Computed values

Compound  Symmetry  Case  Method  Result
tetragonal Ag2BaO4  I4_1/a, No. 88  (001) slab  DFT-r2SCAN  surface energy per unit area 1.1 J/m2
cubic americium monotelluride (AmTe)  Fm-3m, No. 225  (100) slab  r2SCAN+rVV10  work function φ 3.2 eV
titanite-type CaSi2O5  -  (100) slab  DFT-r2SCAN  IP 6.8 eV
monoclinic Al4Cd5S11  C2, No. 5  -  r2SCAN+rVV10  incompressibility 49 GPa
MoAlSi  C2  -  DFT-r2SCAN  G 129 GPa; E-modulus 315 GPa
orthorhombic CaGeOSe2  P2_12_12_1, No. 19  As(Se)  r2SCAN+rVV10, against HSE06's band edges  acceptor level above the VBM 1.57 eV; depth of the deepest CTL from the closest band edge 1.57 eV; acceptor-related emission peak energy 1.38 eV; classical capture barrier 1.09 eV
triclinic Au2SiS3  P-1, No. 2  (011) slab  r2SCAN+rVV10  surface energy per unit area 0.3 J/m2
Fe26Pt3  R3m  -  DFT-r2SCAN  average volume per atom 12 A^3/atom
rhombohedral Pt2Ni  R-3m, No. 166  -  DFT-r2SCAN  average volume per atom 14 A^3/atom
orthorhombic VMg2BiO6  Pnma, No. 62  -  DFT-r2SCAN  incompressibility 87 GPa
tetragonal VTiO4  I4_1md, No. 109  -  r2SCAN+U  ρ_calc 4.45 g/cm^3
half-Heusler FeTaSb  -  -  DFT-r2SCAN  ρ_calc 11.52 g/cm^3; signed distance to the hull of all other phases (positive above) -55 meV/atom; cohesive energy of the solid 5.24 eV per atom